{"compound": "oxygen-vacancy complex with 2 hydrogen atoms near the interface of SiO₂-capped 4H-SiC(11-20)", "system": "at a depth of 0.6 Å in amorphous SiO₂ from interface 1", "method": "r2SCAN meta-GGA", "remark": "one site in one model; the passivant doesn't stay bonded at the defect; the defect moves or rebonds away from this site; the same calculation in HSE06 missed its lab check", "defect level (+1/0) above E_V of 4H-SiC [eV]": 0.83}